Simulation summary

PET-OMat-S+D3(BJ) (machine-learned potential) predicts that CuAlCl2Br2 (Cm) (+2% uniaxial strain along [010]) has an energy relative to the unstrained cell of 1.854 meV/atom and a uniaxial stress, positive in tension of 1.243 GPa.

PET-OMAD-S (machine-learned potential) predicts that Cd2Zn2S3Se (P3m1) (+3% biaxial strain in the (0001) plane, other dimensions held) has an energy relative to the unstrained cell of 17.02 meV/atom and a mean in-plane stress, positive in tension of 3.760 GPa.

DFT-LDA gives rutile HfO2 (P42/mnm, No. 136) ((001) plane strained biaxially by +3%) an energy relative to the unstrained cell of 25.89 meV/atom and a mean in-plane stress, positive in tension of 11.11 GPa.

MACE-MPA-0 (machine-learned potential) predicts that wurtzite GaAs (+3% (0001) biaxial strain, out-of-plane dimension fixed) has an energy relative to the unstrained cell of 18.94 meV/atom and a mean in-plane stress, positive in tension of 3.885 GPa.

PET-OMAD-S (machine-learned potential) gives NbTaSe3 (P21/m, No. 11) (uniaxial strain ∥ [010]: -3%) an energy relative to the unstrained cell of 5.991 meV/atom and a uniaxial stress, positive in tension of -3.349 GPa.

GGA-PBEsol gives HgCdTe2 (P3m1, No. 156) (uniaxial strain ∥ [11-20]: -3%) an energy relative to the unstrained cell of 3.828 meV/atom and a uniaxial stress, positive in tension of -1.192 GPa.

r²SCAN predicts that Ti2ThO6 (C2/c, No. 15) (uniaxial strain ∥ [010]: +1%) has an energy relative to the unstrained cell of 0.672 meV/atom and a uniaxial stress, positive in tension of 1.776 GPa.

RPBE predicts that AlLaO3 (I4/mcm, No. 140) (uniaxial strain ∥ [001]: +2%) has an energy relative to the unstrained cell of 2.667 meV/atom and a uniaxial stress, positive in tension of 4.176 GPa.

PET-OMat-S (machine-learned potential) predicts that BiRbO3 (Pm-3m, No. 221) (uniaxial strain ∥ [110]: -1.6%) has an energy relative to the unstrained cell of 1.815 meV/atom and a uniaxial stress, positive in tension of -2.258 GPa.

r²SCAN predicts that VNbO5 (Pmn21, No. 31) (uniaxial strain ∥ [010]: -1%) has an energy relative to the unstrained cell of 0.692 meV/atom and a uniaxial stress, positive in tension of -1.424 GPa.

SevenNet-0 (machine-learned potential) predicts that Mo3VGe4Si4 (Imm2, No. 44) ((001) plane strained biaxially by -1.2%) has an energy relative to the unstrained cell of 3.610 meV/atom and a mean in-plane stress, positive in tension of -3.373 GPa.

non-SCC DFTB (tight binding) predicts that SiO2 (C2221, No. 20) ((001) plane strained biaxially by -2%) has an energy relative to the unstrained cell of 2.479 meV/atom and a mean in-plane stress, positive in tension of -1.434 GPa.

PET-OMAD-S (machine-learned potential) predicts that wadsleyite (Mg2SiO4) (Imma, No. 74) (uniaxial strain ∥ [001]: +0.5%) has an energy relative to the unstrained cell of 0.171 meV/atom and a uniaxial stress, positive in tension of 1.104 GPa.

rigid-ion Morse (force field) predicts that TiSi2O6 (C2, No. 5) (uniaxial strain ∥ [010]: +1%) has an energy relative to the unstrained cell of 0.243 meV/atom and a uniaxial stress, positive in tension of 0.555 GPa.

PBE+D3(BJ) predicts that BiSb3Te6 (R3m, No. 160) ((0001) plane strained biaxially by +1%) has an energy relative to the unstrained cell of 1.274 meV/atom and a mean in-plane stress, positive in tension of 0.644 GPa.

GGA-PBEsol predicts that NaNbO3 (R3m) (+1.6% biaxial strain in the (0001) plane) has an energy relative to the unstrained cell of 4.929 meV/atom and a mean in-plane stress, positive in tension of 4.246 GPa.

GGA-PBE predicts that Sn3Pb4Te7 (C2/m, No. 12) (under uniaxial strain of +3% in the [100] direction, other dimensions fixed) has an energy relative to the unstrained cell of 8.565 meV/atom and a uniaxial stress, positive in tension of 2.515 GPa.

GGA-PBEsol predicts that Bi2LaLi3 (P-3m1, No. 164) ((0001) plane strained biaxially by +1%) has an energy relative to the unstrained cell of 1.096 meV/atom and a mean in-plane stress, positive in tension of 0.865 GPa.

PET-OMat-S (machine-learned potential) predicts that Lu2Si2O7 (C2/m) (+2.4% uniaxial strain along [100]) has an energy relative to the unstrained cell of 5.038 meV/atom and a uniaxial stress, positive in tension of 5.332 GPa.

MACE-MPA-0+D3(BJ) (machine-learned potential) gives a free-standing 2D crystal of NbOBrI (in-plane εxx = εyy = -1.5%) (remark: doubtful) an energy relative to the unstrained cell of 5.713 meV/atom and a mean in-plane stress, positive in tension of -1.998 N/m.

GGA-PBEsol predicts that B2NP (R3m, No. 160) ((11-20) plane strained biaxially by +1.6%) has an energy relative to the unstrained cell of 7.405 meV/atom and a mean in-plane stress, positive in tension of 8.349 GPa.

GGA-PBEsol predicts that zinc-blende AlP (F-43m) (+3% uniaxial strain along [001]) has an energy relative to the unstrained cell of 4.945 meV/atom and a uniaxial stress, positive in tension of 2.685 GPa.

MACE-MPA-0+D3(BJ) (machine-learned potential) predicts that ZnCd2MgTe4 (Cm, No. 8) (+3% [100]/[010] shear strain) has an energy relative to the unstrained cell of 0.769 meV/atom and a shear stress of 0.252 GPa.

PET-OMat-S (machine-learned potential) predicts that Co7Rh3 (P3m1, No. 156) (+2% (0001) biaxial strain, out-of-plane dimension fixed) has an energy relative to the unstrained cell of 11.92 meV/atom and a mean in-plane stress, positive in tension of 7.861 GPa.

GFN1-xTB (tight binding) gives PtNi3Si4 (Pm) (+1.2% biaxial strain in the (010) plane) (remark: doubtful: it relaxed to a cell whose proportions differ from the given one's by over 8%) an energy relative to the unstrained cell of 1.103 meV/atom and a mean in-plane stress, positive in tension of 0.976 GPa.

PET-OMat-S (machine-learned potential) gives a sheet of WNbS3Se (-0.75% uniaxial strain in its plane, at right angles to a shortest lattice vector) an energy relative to the unstrained cell of 0.541 meV/atom and a uniaxial stress, positive in tension of -0.719 N/m.

GGA-PBEsol gives AlZnScO4 (R3m, No. 160) ((0001) plane strained biaxially by +1%) an energy relative to the unstrained cell of 1.859 meV/atom and a mean in-plane stress, positive in tension of 2.951 GPa.

PBE+D3(BJ) gives 3R-WS2 (R3m) (+1.6% uniaxial strain along [11-20], other dimensions held) an energy relative to the unstrained cell of 3.249 meV/atom and a uniaxial stress, positive in tension of 3.828 GPa.

GGA-PBEsol predicts that NaMgF3 (Pnma) (+0.75% biaxial strain in the (001) plane) has an energy relative to the unstrained cell of 0.565 meV/atom and a mean in-plane stress, positive in tension of 1.055 GPa.

PET-MAD-S 1.6 (machine-learned potential) predicts that vacancy-ordered double perovskite SnCs2I6 ((001) plane strained biaxially by +0.75%) has an energy relative to the unstrained cell of 0.068 meV/atom and a mean in-plane stress, positive in tension of 0.064 GPa.

GFN1-xTB (tight binding) predicts that Al2Ga3P4As (Cm, No. 8) (uniaxial strain ∥ [001]: +1%) has an energy relative to the unstrained cell of 0.792 meV/atom and a uniaxial stress, positive in tension of 1.145 GPa.

PBE+D3 gives GeSiO4 (C2, No. 5) (uniaxial strain ∥ [001]: -3%) an energy relative to the unstrained cell of 2.924 meV/atom and a uniaxial stress, positive in tension of -2.086 GPa.